Relaxed structures from a DFT study of interstitial Ni at the P core of the 30° Shockley partial in InP (F-43m)

They can include metastable forms and reference structures, such as a clean host or a free molecule. Learned potentials proposed many of the starting structures, and made any amorphous part.

The defect in the dipole's cell (In288NiP288, charge -2), relaxed in r2SCAN:
577
Lattice="22.3452 -20.4671 0.9988 21.172 20.4671 -0.9253 0 0 16.707" pbc="T T T"
P 13.014 9.784 -0.42
In 27.556 7.229 -0.254
In 15.441 10.622 -0.284
In 29.922 10.67 -0.328
P 15.476 13.185 -0.253
P 17.896 6.377 -0.241
P 25.15 6.376 -0.199
In 20.312 7.22 -0.2
P 20.295 9.779 -0.21
P 27.527 9.784 -0.249
In 22.709 10.633 -0.2
P 22.725 13.19 -0.154
In 17.901 14.034 -0.171
In 25.137 14.054 -0.18
P 17.974 16.592 -0.073
P 25.176 16.609 -0.096
In 15.777 0.408 0.033
In 20.4 17.46 -0.047
In 28.002 -2.982 0.224
In 13.495 -2.975 0.271
P 32.982 -3.746 0.362
In 11.17 -6.445 0.527
In 32.958 -6.327 0.474
P 11.15 -3.926 0.507
P 8.752 -7.259 0.644
In 6.408 -2.965 0.763
In 35.423 -2.935 0.848
P 6.579 -0.413 0.946
In 4.204 0.436 1.032
P 42.955 -0.448 1.112
In 40.567 0.417 1.174
P 35.62 -0.403 1.284
P 4.419 2.995 1.254
In 6.87 3.822 1.31
P 6.926 6.389 1.413
In 35.928 3.88 1.521
P 11.829 2.923 1.641
P 35.974 6.43 1.561
In 9.368 7.195 1.591
P 33.522 3.123 1.689
P 14.235 6.346 1.743
In 31.15 7.291 1.706
P 31.137 9.833 1.74
In 11.801 10.662 1.651
In 14.258 3.768 1.815
P 28.766 6.386 1.828
In 16.654 7.202 1.836
P 16.656 9.768 1.814
In 26.321 10.633 1.847
P 19.182 2.967 1.934
P 26.43 2.968 1.95
In 28.828 3.826 1.885
P 21.527 6.372 1.895
In 23.938 7.222 1.89
P 23.912 9.777 1.885
In 19.076 10.62 1.877
P 19.103 13.181 1.92
P 26.325 13.184 1.896
In 21.52 14.041 1.941
P 31.267 -0.458 1.973
In 11.975 0.356 1.963
In 21.59 3.816 1.955
P 21.58 16.598 2.038
In 23.997 17.473 2.013
P 16.97 -0.443 2.14
P 24.182 -0.444 2.095
In 19.351 0.416 2.098
In 26.579 0.414 2.061
P 21.936 -3.841 2.246
P 19.53 -17.49 2.302
In 21.939 -16.627 2.255
P 22.01 -14.067 2.336
In 24.428 -13.214 2.339
P 19.593 -7.245 2.347
In 22.001 -6.395 2.328
P 14.738 -3.875 2.325
P 29.238 -3.841 2.346
In 17.116 -2.99 2.26
In 24.346 -2.994 2.256
In 33.51 0.656 2.331
In 17.205 -13.201 2.399
P 24.45 -10.653 2.366
P 17.209 -10.649 2.424
In 19.616 -9.799 2.371
In 26.872 -9.808 2.408
P 26.862 -7.248 2.374
In 14.769 -6.418 2.426
In 29.285 -6.399 2.448
In 31.658 -2.956 2.386
P 31.733 -10.689 2.545
In 12.383 -9.82 2.558
P 12.374 -7.277 2.602
P 34.171 -7.226 2.591
In 9.944 -3.038 2.577
In 7.557 -6.416 2.749
In 36.606 -6.409 2.823
P 7.55 -3.879 2.827
P 36.665 -3.848 2.919
In 39.113 -3.018 3.021
P 2.986 -0.434 3.104
In 7.8 0.389 3.085
P 39.369 -0.468 3.243
In 0.599 0.427 3.158
P 10.083 -0.621 3.338
In 36.98 0.365 3.354
P 8.08 2.947 3.406
P 37.098 2.949 3.573
In 10.558 3.682 3.706
P 10.576 6.287 3.7
In 34.778 7.265 3.666
In 32.382 3.984 3.805
P 32.348 6.511 3.798
In 12.992 7.183 3.811
P 13.008 9.767 3.757
In 29.93 10.656 3.845
P 15.51 2.901 3.932
P 17.881 6.35 3.935
In 27.558 7.234 3.919
P 27.529 9.787 3.926
In 15.432 10.619 3.891
P 15.462 13.186 3.923
P 22.816 2.966 4.05
P 30.038 2.964 3.96
In 17.917 3.785 4.001
In 25.216 3.819 4.03
P 25.154 6.375 3.975
In 20.297 7.206 3.977
P 20.288 9.766 3.966
In 22.702 10.625 3.977
P 22.72 13.183 4.022
In 17.888 14.031 4.01
In 25.132 14.048 3.995
In 30.126 0.385 4.1
P 17.951 16.59 4.116
P 25.175 16.604 4.085
In 20.374 17.459 4.133
P 13.272 -0.495 4.171
P 27.737 -0.454 4.187
P 20.586 -0.442 4.184
In 15.675 0.325 4.223
In 22.975 0.413 4.173
P 23.129 -17.479 4.341
In 25.554 -16.618 4.341
In 20.722 -2.993 4.328
In 18.318 -16.637 4.399
P 25.632 -14.057 4.43
In 20.801 -13.216 4.429
P 23.215 -7.247 4.425
In 18.386 -6.399 4.438
P 18.326 -3.849 4.357
P 25.57 -3.848 4.364
In 13.6 -3.08 4.444
In 27.988 -2.997 4.408
P 18.393 -14.075 4.474
In 28.061 -13.212 4.49
P 20.819 -10.656 4.458
P 28.094 -10.646 4.507
In 16.007 -9.808 4.524
In 23.233 -9.805 4.45
P 15.988 -7.261 4.507
In 25.633 -6.404 4.451
P 32.995 -3.735 4.536
P 13.605 -10.662 4.623
In 30.526 -9.803 4.614
P 30.538 -7.227 4.556
In 32.959 -6.321 4.649
In 11.196 -6.489 4.745
P 11.144 -3.951 4.673
P 8.763 -7.267 4.82
Ni 11.371 -1.737 4.759
In 6.416 -2.993 4.955
In 35.461 -2.979 5.019
In 33.595 0.649 5.129
P 6.548 -0.435 5.157
In 4.175 0.439 5.213
P 42.887 -0.446 5.295
In 40.498 0.418 5.374
P 4.41 2.995 5.431
P 35.838 -0.48 5.486
In 6.859 3.829 5.478
P 6.921 6.393 5.586
In 35.954 3.887 5.678
P 35.981 6.433 5.743
In 9.367 7.189 5.758
In 11.798 10.659 5.823
P 11.812 2.811 5.855
P 33.565 3.099 5.863
P 14.22 6.312 5.918
In 31.143 7.291 5.907
P 31.136 9.829 5.924
In 14.236 3.726 5.983
In 28.816 3.827 6.027
P 28.76 6.385 6.001
In 16.64 7.185 6.007
P 16.647 9.753 5.986
In 26.324 10.634 6.023
P 19.188 2.965 6.101
P 26.42 2.967 6.123
In 21.595 3.815 6.128
P 21.53 6.371 6.069
In 23.941 7.221 6.063
P 23.914 9.777 6.06
In 19.068 10.608 6.05
P 19.096 13.169 6.092
P 26.329 13.187 6.069
In 21.512 14.033 6.114
P 31.471 -0.387 6.177
P 21.566 16.591 6.207
In 23.977 17.469 6.182
P 17.005 -0.462 6.283
P 24.157 -0.449 6.285
In 19.378 0.415 6.257
In 26.544 0.413 6.261
In 21.921 -16.622 6.433
P 21.934 -3.844 6.431
In 24.343 -2.998 6.438
In 11.978 0.258 6.358
P 19.51 -17.489 6.479
P 22.003 -14.063 6.513
In 24.419 -13.205 6.516
P 24.45 -10.645 6.542
P 19.592 -7.246 6.533
In 22 -6.398 6.51
P 14.76 -3.897 6.549
P 29.264 -3.818 6.519
In 17.134 -3.007 6.455
In 17.212 -13.199 6.575
P 17.211 -10.647 6.609
In 19.617 -9.799 6.552
In 26.873 -9.799 6.587
P 26.871 -7.237 6.551
In 14.798 -6.437 6.616
In 29.296 -6.382 6.623
In 31.686 -2.912 6.562
P 31.731 -10.695 6.718
In 12.398 -9.872 6.734
P 12.419 -7.341 6.78
P 34.166 -7.229 6.766
In 9.976 -2.941 6.824
In 7.564 -6.412 6.918
In 36.601 -6.415 7.011
P 7.59 -3.871 7.008
P 36.65 -3.856 7.125
In 39.089 -3.004 7.209
P 2.936 -0.436 7.263
In 0.564 0.433 7.315
In 7.629 0.439 7.304
P 39.308 -0.45 7.464
In 36.919 0.446 7.607
P 8.062 2.968 7.585
P 37.097 3.001 7.765
P 9.884 -0.561 7.862
In 10.559 3.691 7.879
P 10.572 6.29 7.872
In 34.773 7.254 7.855
P 13.007 9.769 7.93
In 32.366 3.897 7.955
P 32.357 6.449 7.968
In 12.991 7.186 7.98
In 29.921 10.652 8.021
P 15.545 2.951 8.104
P 30 2.996 8.127
P 17.892 6.371 8.108
In 27.554 7.222 8.098
P 20.29 9.773 8.142
P 27.524 9.777 8.102
In 15.434 10.612 8.066
P 15.47 13.177 8.099
In 30.181 0.449 8.207
P 22.816 2.965 8.229
In 17.953 3.813 8.171
In 25.22 3.818 8.209
P 25.149 6.373 8.153
In 20.309 7.215 8.151
In 22.704 10.625 8.151
P 22.713 13.181 8.196
In 17.894 14.028 8.183
In 25.123 14.04 8.164
P 27.788 -0.437 8.336
In 15.812 0.407 8.349
P 17.961 16.587 8.282
P 25.151 16.593 8.252
In 20.384 17.458 8.311
P 13.466 -0.49 8.36
P 20.564 -0.44 8.376
In 22.957 0.412 8.365
P 23.12 -17.477 8.514
In 25.544 -16.609 8.515
P 25.582 -3.839 8.541
In 20.722 -2.991 8.514
In 18.328 -16.626 8.585
P 25.626 -14.051 8.604
In 20.803 -13.211 8.61
P 20.823 -10.652 8.638
In 23.236 -9.801 8.63
P 23.222 -7.243 8.603
In 18.386 -6.404 8.629
In 25.638 -6.396 8.627
P 18.327 -3.852 8.557
In 13.531 -3.027 8.616
In 28.001 -2.982 8.578
P 18.395 -14.066 8.656
In 28.058 -13.217 8.668
P 28.092 -10.65 8.684
In 16.002 -9.815 8.711
P 15.987 -7.266 8.71
P 30.535 -7.23 8.731
P 32.982 -3.746 8.715
P 13.598 -10.666 8.827
In 30.523 -9.806 8.785
In 32.956 -6.328 8.826
P 11.197 -4.015 8.787
In 11.182 -6.524 8.855
P 8.75 -7.279 8.989
In 6.38 -2.997 9.097
In 35.423 -2.935 9.202
P 6.372 -0.441 9.318
In 4.045 0.466 9.394
P 42.926 -0.45 9.485
In 40.544 0.417 9.536
P 35.625 -0.403 9.639
P 4.396 3.006 9.609
In 6.857 3.829 9.67
P 6.918 6.392 9.77
In 35.93 3.876 9.882
P 35.977 6.425 9.931
In 9.365 7.195 9.933
P 11.886 2.917 10.023
P 33.523 3.122 10.045
In 11.8 10.66 9.999
P 9.942 -0.622 10.095
P 14.245 6.371 10.093
In 31.151 7.291 10.061
P 31.137 9.834 10.094
In 14.297 3.807 10.16
In 28.828 3.827 10.239
P 21.529 6.372 10.246
P 28.767 6.387 10.182
In 16.668 7.214 10.187
In 23.94 7.222 10.242
P 16.66 9.776 10.166
P 23.913 9.777 10.237
In 19.08 10.624 10.229
In 26.322 10.63 10.198
P 26.318 13.183 10.24
P 31.27 -0.457 10.328
P 19.187 2.969 10.282
P 26.43 2.969 10.304
In 21.595 3.816 10.305
P 19.102 13.183 10.273
In 21.519 14.04 10.294
In 12.257 0.396 10.398
In 26.581 0.415 10.418
P 21.574 16.596 10.39
In 23.99 17.468 10.364
P 16.961 -0.438 10.487
P 24.184 -0.443 10.456
In 19.351 0.418 10.453
In 21.926 -16.622 10.613
P 21.942 -3.842 10.611
In 17.104 -2.989 10.63
In 24.35 -2.994 10.615
P 19.52 -17.49 10.658
P 22.005 -14.064 10.692
In 24.42 -13.209 10.698
P 24.448 -10.65 10.721
In 19.619 -9.802 10.732
P 19.599 -7.248 10.716
P 26.862 -7.245 10.728
In 22.006 -6.396 10.689
P 14.718 -3.86 10.72
P 29.239 -3.84 10.699
In 31.659 -2.955 10.739
In 33.514 0.656 10.687
In 17.207 -13.203 10.759
P 17.213 -10.651 10.791
In 26.869 -9.804 10.763
In 14.763 -6.408 10.792
In 29.285 -6.397 10.8
In 9.984 -3.108 10.824
P 31.73 -10.69 10.892
In 12.383 -9.815 10.924
P 34.169 -7.227 10.942
P 12.368 -7.271 10.966
In 7.548 -6.424 11.087
P 7.571 -3.881 11.147
In 36.604 -6.41 11.176
P 36.662 -3.849 11.273
In 7.808 0.42 11.256
In 39.11 -3.02 11.379
P 2.943 -0.44 11.491
In 0.567 0.431 11.535
P 39.367 -0.471 11.613
In 36.979 0.362 11.716
P 8.13 2.941 11.741
P 37.099 2.945 11.933
P 10.583 6.321 12.045
In 34.775 7.282 12.028
In 10.601 3.732 12.059
P 13.013 9.784 12.109
In 32.383 3.989 12.16
P 32.348 6.517 12.154
In 13.004 7.205 12.164
In 15.438 10.629 12.245
In 29.933 10.67 12.196
P 15.539 2.97 12.289
P 30.039 2.968 12.315
P 17.896 6.373 12.289
P 25.156 6.379 12.329
In 20.313 7.219 12.33
In 27.56 7.241 12.272
P 20.297 9.778 12.319
P 27.532 9.795 12.279
In 22.711 10.633 12.33
P 15.467 13.194 12.277
In 25.141 14.054 12.345
P 22.815 2.968 12.405
In 17.956 3.813 12.357
In 25.217 3.822 12.384
P 22.729 13.191 12.373
In 17.894 14.035 12.365
P 25.198 16.612 12.424
P 27.74 -0.453 12.542
P 20.575 -0.439 12.544
In 15.707 0.421 12.546
In 22.968 0.415 12.529
In 30.129 0.388 12.455
P 17.957 16.593 12.472
In 20.382 17.459 12.492
P 13.307 -0.448 12.578
P 23.122 -17.477 12.696
In 25.547 -16.613 12.704
P 18.317 -3.842 12.721
P 25.576 -3.847 12.721
In 20.716 -2.99 12.686
In 18.317 -16.639 12.758
P 18.395 -14.078 12.833
P 25.628 -14.053 12.787
In 20.802 -13.218 12.789
In 28.057 -13.209 12.849
P 20.824 -10.659 12.816
In 23.236 -9.805 12.809
P 23.221 -7.248 12.783
In 18.379 -6.394 12.798
In 25.637 -6.403 12.807
In 13.486 -2.998 12.789
In 27.993 -2.995 12.763
P 28.094 -10.643 12.86
In 16.003 -9.796 12.883
P 15.978 -7.247 12.874
P 30.539 -7.224 12.907
P 32.995 -3.735 12.889
P 13.599 -10.641 12.993
In 30.525 -9.799 12.962
In 11.137 -6.361 13.036
In 32.96 -6.32 13.001
P 11.082 -3.798 13.017
P 8.747 -7.25 13.167
In 6.444 -2.986 13.279
In 35.461 -2.98 13.374
P 6.682 -0.43 13.409
In 4.272 0.428 13.52
In 33.595 0.65 13.485
P 42.893 -0.449 13.68
In 40.504 0.417 13.744
P 35.834 -0.481 13.845
P 4.438 2.988 13.77
In 6.886 3.815 13.827
P 6.932 6.385 13.93
In 35.953 3.89 14.033
P 35.982 6.437 14.097
In 9.367 7.211 14.109
P 11.861 2.926 14.205
P 33.565 3.101 14.217
In 11.802 10.667 14.179
P 14.242 6.367 14.275
In 31.145 7.308 14.26
P 16.661 9.778 14.341
P 31.134 9.85 14.278
In 14.28 3.797 14.353
In 28.817 3.835 14.381
P 21.533 6.374 14.425
P 28.763 6.394 14.355
In 16.664 7.214 14.365
In 23.943 7.224 14.418
P 23.917 9.781 14.415
In 19.082 10.624 14.405
In 26.325 10.637 14.378
P 19.111 13.183 14.447
P 26.326 13.19 14.425
P 31.472 -0.386 14.531
P 19.19 2.971 14.463
P 26.422 2.971 14.477
In 21.599 3.817 14.486
In 21.529 14.044 14.469
In 24.013 17.478 14.532
P 16.956 -0.433 14.633
P 24.157 -0.447 14.637
In 12.036 0.384 14.635
In 19.348 0.418 14.611
In 26.544 0.416 14.614
P 21.595 16.602 14.558
P 19.514 -17.49 14.836
In 21.925 -16.625 14.793
P 21.936 -3.843 14.782
In 17.087 -2.985 14.793
In 24.344 -2.996 14.791
P 22.006 -14.066 14.871
In 17.212 -13.197 14.929
In 24.423 -13.207 14.877
P 24.454 -10.647 14.899
In 19.619 -9.799 14.906
In 26.876 -9.799 14.943
P 19.593 -7.246 14.884
P 26.874 -7.237 14.906
In 22.001 -6.397 14.863
P 14.695 -3.845 14.882
P 29.266 -3.818 14.874
In 31.688 -2.911 14.916
P 17.213 -10.646 14.96
In 14.755 -6.394 14.958
In 29.299 -6.382 14.978
P 31.732 -10.679 15.068
In 12.376 -9.79 15.079
P 12.352 -7.242 15.099
P 34.169 -7.223 15.12
In 9.947 -2.939 15.189
In 7.556 -6.406 15.278
In 36.604 -6.411 15.366
P 7.571 -3.867 15.36
P 36.654 -3.853 15.48
In 39.094 -3.004 15.565
P 3.042 -0.429 15.603
In 7.848 0.422 15.569
In 0.644 0.425 15.667
P 39.307 -0.451 15.825
P 10.101 -0.542 15.904
P 8.089 2.976 15.93
In 36.919 0.446 15.963
P 37.099 3.001 16.117
In 10.556 3.75 16.228
P 10.576 6.337 16.219
In 34.766 7.275 16.196
In 32.366 3.903 16.307
P 32.355 6.455 16.318
In 12.999 7.205 16.344
P 15.545 2.959 16.468
P 30 2.999 16.479
In 17.951 3.818 16.534
In 30.18 0.451 16.559
P 22.816 2.967 16.586
In 25.22 3.821 16.564
P 13.415 -0.442 16.717
P 20.555 -0.439 16.719
P 27.788 -0.437 16.687
In 22.949 0.413 16.712
P 23.143 -17.481 16.863
In 18.331 -16.626 16.94
In 25.57 -16.627 16.866
P 18.314 -3.845 16.88
P 25.583 -3.839 16.893
In 20.711 -2.99 16.855
P 18.398 -14.067 17.008
P 25.639 -14.064 16.956
In 20.805 -13.212 16.965
In 28.07 -13.224 17.018
P 20.825 -10.653 16.99
P 28.097 -10.655 17.036
In 23.238 -9.801 16.984
P 15.971 -7.255 17.034
P 23.223 -7.243 16.955
In 18.372 -6.397 16.967
In 25.64 -6.396 16.981
In 15.996 -9.804 17.051
In 30.525 -9.806 17.143
P 30.536 -7.23 17.087
P 13.586 -10.64 17.153
